Calculated properties

Within r2SCAN on r2SCAN+rVV10 geometries, a surface Al atom (bonded to 5 O, and to Cl of the adsorbate; 1.6 Å below the adsorbate-free surface's top heavy atom) beside reacted SiH2Cl2 (split into ClH2Si (on O) and Cl (on Al)) on hydroxylated α-Al2O3(1-102) (4.1 terminal OH/nm², 4.1 bridging OH/nm²) (coverage 0.82 × 10¹⁴ cm⁻²) (remark: other products may be lower) is found to have a Bader atomic charge q(Al) in the electronic ground state of 2.50 e and a Bader charge of Al with the core hole (hole charge included) of 2.87 e.